First-principles data

the gas-phase dissociative ionization e⁻ + Cr(C2Me2)(CO)4 → Cr(CO)4⁺ + MeC≡CMe + 2 e⁻, C2Me2: 2-butyne by PBE0-D3(BJ)//ωB97X-D3(BJ) (remark: not checked against measurements; a ground state's spin is unsure) -> thermochemical threshold energy at 0 K 9.02 eV